| Compound | System | Theory | Remark | Result |
|---|---|---|---|---|
| gas-phase reaction TeH(OMe) → TeH2 + HCHO | - | CCSD(T)//PBE0-D3(BJ) | not checked against measurements | 298 K reaction enthalpy 18.5 kJ mol⁻¹ |
| gas-phase reaction HN(CH3)2 + SiF(OSiH3)3 → HF + Si(OSiH3)3(N(CH3)2) | second reactant: a molecular model of a fluoride; surface modeled: silica | r²SCAN-D4//ωB97X-D3(BJ) | not checked against measurements | ΔH<sub>r</sub>(T = 298 K) 82.9 kJ mol⁻¹ |
| the gas-phase reaction cyclo[CH2CHCHCH2CHCHCHCH] → cyclo[CH2CHCHCHCHCHCHCH] + H | - | ωB97M-V//PBE0-D3(BJ) | - | ΔH<sub>r</sub>(T = 298 K) 315.0 kJ mol⁻¹ |
| gas-phase reaction HF + SiH(OSiH3)3 → H2 + SiF(OSiH3)3 | second reactant: a molecular model of a hydride; surface modeled: silica | CCSD(T)//ωB97X-D3(BJ) | not checked against measurements | ΔH<sub>r</sub>(T = 298 K) -146.5 kJ mol⁻¹ |
| gas-phase reaction CH3CH(CH3)NCCHNC(CH3)CH3 → CH3C(CH3)NCH + CH3CH(CH3)NC | - | CCSD(T)//PBE0-D3(BJ) | not checked against measurements | ΔH<sub>r</sub>(T = 298 K) 176.1 kJ mol⁻¹ |
| gas-phase reaction Si(OMe)4 + H2S → Si(OMe)3(SH) + MeOH | - | r²SCAN-D4//PBE0-D3(BJ) | not checked against measurements | 298 K reaction enthalpy 55.4 kJ mol⁻¹ |
| gas-phase reaction Ru(tBu-amd)2(CO)2 + H2 → RuH(tBu-amd)(CO)2 + HtBu-amd | tBu-amd: N,N'-di-tert-butylacetamidinato | r²SCAN-D4//PBE0-D3(BJ) | not checked against measurements | 298 K reaction enthalpy 54.6 kJ mol⁻¹ |
| gas-phase reaction BiH2(OtBu) → BiH2(OH) + Me2C=CH2 | - | PBE0-D3(BJ) | not checked against measurements | 298 K reaction enthalpy 65.6 kJ mol⁻¹; reaction entropy ΔS<sub>r</sub> (298 K, 1 bar) 174 J/(mol K) |